Simulation summary

[r²SCAN+rVV10] Cl-terminated Si0.5Ge0.5(100)-(2×1) (one Cl per dimer atom), reaction SiH3Cl → SiH3* + Cl* (opening one of the surface's Si-Ge bonds), 1.22 nm² cell (remark: one random arrangement of the alloy): Si-Ge distance at the transition state (a bond that the reaction forms) = 2.68 Å, Cl-Si distance at the transition state (a bond that the reaction forms) = 2.21 Å, Si-Cl distance at the transition state (a bond that the reaction breaks) = 2.33 Å, Ge-Si distance at the transition state (a bond that the reaction breaks) = 3.41 Å, lower bound on the transition state's imaginary frequency = 161 cm-1
[r²SCAN+rVV10] monoclinic HfO2(001) after amination to coverages of 3.8 nm⁻² bridging NH2 and 3.8 nm⁻² bridging OH, reaction Mo(CO)6 → Mo(CO)5* + CO, 1.06 nm² cell (remark: not checked against measurements; the slab has a lower form): reaction energy (from the separated reactants to the adsorbed products) = 0.07 eV, reaction energy (from the separated reactants to the separated products) = 0.40 eV, desorption energy of the gaseous product = 0.34 eV
[transition-state theory on rev-vdW-DF2//r²SCAN+rVV10] SiOCH model surface of methylated a-SiO2 (2.8 Si-CH3/nm², 1.4 OH/nm²), H2 adsorbed on a full inhibitor layer of butanoic acid (bound by nPrCOOH + OH* → C4H7O2* + H2O; 0.7 per nm²), 1.45 nm² cell (remark: r2SCAN+rVV10 missed its lab check on layers' densities and losses; one patch of a glass that a learned potential made; the slab may have a lower form): Arrhenius activation energy of molecular desorption (250 °C) = 0.02 eV, log10 of the rate constant of molecular desorption in s⁻¹ (150 °C) = 11.9, log10 of the rate constant of molecular desorption in s⁻¹ (250 °C) = 12.0, log10 of the rate constant of molecular desorption in s⁻¹ (350 °C) = 12.0, log10 of the rate constant of molecular desorption in s⁻¹ (450 °C) = 12.0
[r²SCAN+rVV10] a-MoO3 surface (4.1 OH nm⁻²) representing the native oxide of molybdenum, reaction MoCl5 → MoCl4* + Cl* at a full inhibitor layer of acetic acid (bound by AcOH + OH* → C2H3O2* + H2O; 4.1 per nm²), less one molecule per cell,, 1.46 nm² cell (remark: not checked against measurements; a product has no bond to the surface, and might desorb; a structure isn't fully relaxed; may be too low, as electrons probably enter the slab's coarsely sampled conduction band; one patch of a glass that a learned potential made; the reference layer relaxed to a lower form): reaction energy (from the separated reactants to the adsorbed products) = -1.15 eV
[r²SCAN+rVV10] β-Si3N4(0001) with 6.0 Cl and 6.0 NH per nm², reaction Ru(tmm)(CO)3 → Ru(tmm)(CO)2* + CO (Ru(tmm)(CO)3 = tricarbonyl(trimethylenemethane)ruthenium), 1.50 nm² cell: Ru-Cl distance at the transition state (a bond that the reaction forms) = 3.15 Å, Ru-C distance at the transition state (a bond that the reaction breaks) = 3.00 Å, lower bound on the transition state's imaginary frequency = 85 cm-1, zero-point correction to the transition-state energy (relative to the separated reactants) = -0.05 eV
[r²SCAN+rVV10] bare W(110), W(CO)6 adsorbed on a full inhibitor layer of (dimethylamino)trimethylsilane (bound by SiMe3(NMe2) → SiC5H14N* + ½ H2; 2.0 per nm²), less one molecule per cell,, 1.48 nm² cell (remark: the adsorbed molecule has taken so much charge that it has all but reacted): shortest distance from the molecule's C to the surface's W = 2.10 Å, height of the precursor's W above the undisturbed layer's top heavy atom = -2.3 Å, net Bader charge of the adsorbed molecule = -3.68 e
[transition-state theory on r²SCAN+rVV10] clean Ru(0001), reaction [C2H3O2]* + CoCp(CO)2 → [C2H3O2]Co(C5H5)(CO)* + CO (CoCp(CO)2 = dicarbonyl(cyclopentadienyl)cobalt) at a full inhibitor layer of acetic acid (bound by AcOH → C2H3O2* + ½ H2; 7.6 per nm²), 1.57 nm² cell, gas at 10 Pa (remark: not checked against measurements; its electronic state is in doubt; with estimated vibrations): Arrhenius activation energy of the reaction from the adsorbed state (250 °C) = 2.37 eV, log10 of the prefactor of the reaction from the adsorbed state in s⁻¹ (250 °C) = 11.6, log10 of the rate constant of the reaction from the adsorbed state in s⁻¹ (250 °C) = -11.2, log10 of the reverse rate constant in s⁻¹ (250 °C) = 10.3, log10 of the reaction probability per collision (250 °C) = -24.9
[transition-state theory on HSE06-D3(BJ)//r²SCAN+rVV10] amorphous WO3 with 4.1 OH per nm² (a model of tungsten's native oxide), MoO2Cl2 adsorbed on a full inhibitor layer of trimethoxy(propyl)silane (bound by Si(nPr)(OMe)3 + H* → SiC5H13O2* + CH4O; 2.0 per nm²), 1.46 nm² cell (remark: not checked against measurements; one patch of a glass that a learned potential made; with estimated vibrations): Arrhenius activation energy of molecular desorption (400 °C) = 0.70 eV, log10 of the rate constant of molecular desorption in s⁻¹ (250 °C) = 11.1, log10 of the rate constant of molecular desorption in s⁻¹ (400 °C) = 12.6
[transition-state theory on rev-vdW-DF2//r²SCAN+rVV10] TiN(111) with a full monolayer of O at the next-layer N lattice sites and 1/3 ML H bonded to O, reaction O-H* + Hf(MeCp)2Me(OMe) → O-Hf(MeCp)2(OMe)* + CH4 (Hf(MeCp)2Me(OMe) = methoxo(methyl)bis(methylcyclopentadienyl)hafnium), 1.62 nm² cell, gas at 10 Pa (remark: not checked against measurements): Arrhenius activation energy of desorption of the gaseous product (250 °C) = 0.10 eV, log10 of the rate constant of desorption of the gaseous product in s⁻¹ (250 °C) = 12.1
[transition-state theory on r²SCAN+rVV10] clean Cu(111), reaction [C6H6N]* + Ta(NtBu)(NMe2)3 → NMe2* + [C6H6N]Ta(NtBu)(NMe2)2 (Ta(NtBu)(NMe2)3 = (tert-butylimido)tris(dimethylamido)tantalum) at a full inhibitor layer of aniline (bound by aniline → C6H6N* + ½ H2; 5.4 per nm²), 1.48 nm² cell, gas at 10 Pa (remark: not checked against measurements; a surface atom is drawn up, over an unknown barrier; an inhibitor lifts off the surface, over an unknown barrier; from a constrained structure, not a true saddle; the products lie above the transition state; with estimated vibrations): log10 of the net rate per site in s⁻¹, ignoring competing reactions (150 °C) = -24.1, log10 of the net rate per site in s⁻¹, ignoring competing reactions (250 °C) = -19.1, log10 of the net rate per site in s⁻¹, ignoring competing reactions (350 °C) = -16.1
[r²SCAN+rVV10] bare cubic TaN(100), distorted, reaction [C2H3O2]* + MoO2Cl2 → Cl* + [C2H3O2]MoO2Cl* at a full inhibitor layer of acetic acid (bound by AcOH → C2H3O2* + ½ H2; 5.2 per nm²), 1.54 nm² cell (remark: not checked against measurements; an unconfirmed saddle; the adsorbed precursor is ionized, so this holds only at about one per cell; the ideal slab's distortion is peculiar to this cell): activation barrier (from the adsorbed state) = 0.99 eV
[rev-vdW-DF2//r²SCAN+rVV10] wurtzite CoO(0001) with 5.7 bridging OH per nm² (a model of cobalt's native oxide), carrying the product of MoOF4 → MoOF3* + F*, reaction MoOF3* + H2 → MoHF3(OH)*, 1.40 nm² cell (remark: not checked against measurements; the precursor's own reaction is doubtful; this method nearly closes the oxide's gap): activation barrier (from the adsorbed state) = 1.60 eV, transition-state energy (relative to the separated reactants) = 1.51 eV, reaction energy (from the separated reactants to the adsorbed products) = 0.91 eV
[transition-state theory on rev-vdW-DF2//r²SCAN+rVV10] clean Rh(111), reaction Hf(NMe2)4 → C8H23HfN4* + H* (by C-H scission; Hf(NMe2)4 = tetrakis(dimethylamido)hafnium) at a full inhibitor layer of butanethiol (bound by BuSH → C4H9S* + ½ H2; 7.0 per nm²), less one molecule per cell,, 0.99 nm² cell, gas at 10 Pa (remark: not checked against measurements; a surface atom is drawn up, over an unknown barrier; from a constrained structure, not a true saddle; its electronic state is in doubt; r2SCAN+rVV10's magnetism here may be an artefact; the final products' energy is unknown; the reference layer relaxed to a lower form; with estimated vibrations): log10 of the net rate per site in s⁻¹, ignoring competing reactions (150 °C) = -51.5, log10 of the net rate per site in s⁻¹, ignoring competing reactions (250 °C) = -43.0, log10 of the net rate per site in s⁻¹, ignoring competing reactions (350 °C) = -37.1
[r²SCAN+rVV10] clean Co(0001), reaction Hf(MeCp)2Me2 → Hf(MeCp)2Me* + Me* (Hf(MeCp)2Me2 = dimethylbis(methylcyclopentadienyl)hafnium), 1.47 nm² cell (remark: not checked against measurements): reaction energy (from the separated reactants to the adsorbed products, with the surface annealed) = -2.22 eV
[rev-vdW-DF2//r²SCAN+rVV10] clean Mo(110), reaction MoCl5 → MoCl4* + Cl* at a full inhibitor layer of phenylphosphonic acid (bound by PhPO3H2 → PC6H6O3* + ½ H2; 2.0 per nm²), 1.54 nm² cell (remark: not checked against measurements; other bonds change too; the inhibitors move aside, over an unknown barrier): reaction energy (from the separated reactants to the adsorbed products) = -3.12 eV